Task: estimate the DFT (r2SCAN) result for orthorhombic Pd2CuAg5 (Pbam).
Answer: absorption of a small sphere in water (400 to 700 nm) 25 μm²/μm³ and absorption of a small sphere in water (700 to 1350 nm) 5.3 μm²/μm³